TaW$_7$ in R$\bar{3}$m by r2SCAN => ε″ (interband, 3 eV) 20, ε″ (interband, 5 eV) 19
AcDy$_2$Te$_6$Tl$_3$ in C2/m by r2SCAN+rVV10 => E(VB) − E(VB−1) 0.88 eV
SrCoNiGe2 in I-4m2 by r2SCAN => electric field gradient V$_{zz}$ at Sr -2.80 ×10²¹ V/m², strontium electric field gradient (EFG) asymmetry parameter 0.01, unsigned quadrupole coupling constant (QCC) of Sr 20.7 MHz, highest ν$_{NQR}$(Sr) 3.44 MHz, electric field gradient V$_{zz}$ at Co -1.93 ×10²¹ V/m², cobalt electric field gradient (EFG) asymmetry parameter 0.05
NaYBr4 in P2/m by r2SCAN+rVV10 => shortest Y–Br bond length 2.75 Å, shortest Na–Br bond length 2.91 Å
MnO$_9$P$_3$ in P2$_1$2$_1$2$_1$ by r2SCAN+U => largest sphere-integrated spin magnetisation 3.35 Bohr magnetons, mean spin splitting ⟨ΔE$_s$⟩ of the filled bands (topmost 1 eV) 0.004 eV, mean spin splitting ⟨ΔE$_s$⟩ of the empty bands (lowest 1 eV) 0.00 eV
B$_4$BaLa$_3$O$_{12}$ in R32 by r2SCAN => unsigned quadrupole coupling constant (QCC) of La 48.6 MHz, highest ν$_{NQR}$(La) 10.4 MHz
Ag$_2$Cl$_6$PdSr in P1 by r2SCAN + SOC => spin-orbit-induced spin splitting in the valence band 130 meV, conduction-band spin splitting 3 meV
DyRh₄B₄ in P4₂/nmc, no. 137 by r2SCAN (remark: metallic, and in good metals electrons carry most of the heat) => bulk/shear modulus ratio 2.39, longitudinal wave velocity 6.23 km/s, transverse wave speed c$_T$ 3.23 km/s, Debye-averaged speed of sound 3.62 km/s, Debye temperature θ$_D$ 476 K, lower limit of lattice thermal conductivity 1.4 W/mK
ordered W$_{0.75}$Mo$_{0.25}$Te$_{1.5}$Se$_{0.5}$ in P$\bar{6}$m2 by r2SCAN+rVV10 => m$_h$* (ab plane) 0.50 m₀, m$_h$* along c 23 m₀
AgSn$_2$Sr in Cmcm by r2SCAN => mass per unit volume 6.44 g/cm3
Al$_4$Cr$_3$ in I4/mmm by r2SCAN => modulus of rigidity 91.0 GPa, Young's modulus E 215 GPa, transverse contraction ratio 0.18, mass per unit volume 4.53 g/cm3, K 111 GPa, A^U 1.3
ordered Mo$_2$In$_{0.5}$Al$_{0.5}$C in P$\bar{6}$m2 by r2SCAN (remark: metallic, and in good metals electrons carry most of the heat) => bulk/shear modulus ratio 1.81, longitudinal wave velocity 6.41 km/s, transverse wave speed c$_T$ 3.62 km/s, Debye-averaged speed of sound 4.02 km/s, Debye temperature θ$_D$ 498 K, lower limit of lattice thermal conductivity 1.3 W/mK
K$_3$Se$_3$Si in C2/m by r2SCAN+rVV10 => heat of formation -1.24 eV atom⁻¹
C$_{13}$H$_{12}$N$_2$O$_3$ in P$\bar{1}$ by r2SCAN+rVV10 => per-atom electron population of the occupied N(2p) states 3.5, mean energy of the filled nitrogen 2p states measured from the valence band edge -4.94 eV
SrCuMg30O32 in P4/mmm by r2SCAN+U => heat of formation -2.93 eV atom⁻¹
AgCa$_2$Sb in P4/mmm by r2SCAN+rVV10 => ρ × λ (worst axis) 43.4 ×10⁻¹⁶ Ω m²
Br$_4$GdI$_2$Na$_3$ in C2 by r2SCAN+rVV10 => effective density of states in the valence band at 300 K 1.1e+20 per cm³, ΔE to next VB (same spin) 0.36 eV, energy spacing ΔE between the α- and β-spin valence-band tops 0.05 eV
CrP$_2$W in Pmc2$_1$ by r2SCAN => electric field gradient V$_{zz}$ at W 18.7 ×10²¹ V/m², tungsten electric field gradient (EFG) asymmetry parameter 0.32, electric field gradient V$_{zz}$ at Cr -2.69 ×10²¹ V/m², chromium electric field gradient (EFG) asymmetry parameter 0.91, unsigned quadrupole coupling constant (QCC) of Cr 9.76 MHz, highest ν$_{NQR}$(Cr) 5.52 MHz
AcK$_3$La$_2$Se$_6$ in C2/m by r2SCAN+rVV10 shifted to the HSE06 gap => refractive index n for 589 nm light polarised normal to (001) 2.25, refractive index at 589 nm for light polarized along b 2.41, refractive index at 589 nm for light polarized along a 2.41
LaTl2Sn in P4/mmm by r2SCAN => average La Bader charge 1.36 e, average Tl Bader charge -0.37 e, average Sn Bader charge -0.62 e
CrF$_5$In$_2$ in C2/m by r2SCAN+U+rVV10 => atomic volume 16.6 Å^3/atom
CsKLi4Sb2 in Pmm2 by r2SCAN+rVV10 shifted to the HSE06 gap => zero-frequency electronic refractive index 2.49, ε$_∞$ 6.22, refractive index n (λ = 589 nm) 3.08, optical birefringence (λ → ∞) 0.039, birefringence at 589 nm 0.281, direct absorption edge (α = 1 μm⁻¹) 1.90 eV
Co2SeS in P2 by r2SCAN+rVV10 => Co 3d contribution to N(E$_F$) in states per eV per Co atom 0.63, Se 4p contribution to N(E$_F$) in states per eV per Se atom 0.30, S 3p contribution to N(E$_F$) in states per eV per S atom 0.27
LaF3 in Pmmn by r2SCAN => incompressibility 81 GPa [experimental value: LaF3 (phase not stated): bulk modulus = 160.5 GPa (high-pressure phase)]